Formula & System & Functional & Remark & Initial-state contribution to the O 1s binding energy shift from the average over O atoms in the defect-free film [eV] & Initial-state O 1s core-level binding energy shift relative to the same atom in the defect-free structure [eV] \\
\hline
low-density amorphous InGaZnO₄ (5.24 g/cm³) & O atom (bonded to 1 In, 1 Ga and 1 Zn; 1.95 Å from the defect) at interstitial H (charge -1; as a hydroxyl; nearest metals In at 2.4 Å, In at 2.5 Å, Zn at 2.6 Å, Zn at 2.8 Å and Ga at 3.1 Å) & r2SCAN & not checked against measurements; a learned potential made the glass; metals trap two of the electrons, and in HSE06 such forms are almost never as stable as charge +1; includes a lasting rearrangement of the glass; without the cell's charged background, about 0.2 eV higher per unit of positive charge; with the core hole its sign may differ & -0.67 & -0.43 \\